{"compound": "α-cristobalite SiO2(101) surface with 4.9 single silanol groups per nm²", "system": "band of the Si-O stretch of OH bonded to Si (mixed with the bend of OH bonded to Si; motion of the slab's own bonds; the lower in wavenumber of 2 such; 3 modes per cell) at the reacting site before the step O-H* + Hf(MeCp)2Me(OMe) → O-Hf(MeCp)2Me* + MeOH, 1.6 nm² surface cell", "method": "r²SCAN+rVV10", "remark": "such values missed their lab check in r2SCAN+rVV10", "ν̃_harm of the band's lowest-wavenumber component [cm-1]": 890, "ν̃_harm of the band's highest-wavenumber component [cm-1]": 916, "harmonic IR band position for out-of-plane polarization [cm-1]": 913, "harmonic frequency ω as probed by a surface-parallel IR field [cm-1]": 903}
{"compound": "dissociation of adsorbed Si2H6 into 2 adsorbed SiH3 on Ru(0001) at an acac precoverage of 2.5 nm⁻²", "system": "1.59 nm² cell, acac: acetylacetonate", "method": "optB88-vdW//rev-vdW-DF2", "remark": "not checked against measurements; an adsorbate has partly split; an adsorbed state may be short-lived; it may split as it lands", "energy of reaction with all species adsorbed separately [eV]": -0.29}